First-principles data

Formula	Symmetry	System	Theory	Ionization energy [eV]
B2Te5	I4/m	(100) surface, 7.6 Å film	revPBE	4.83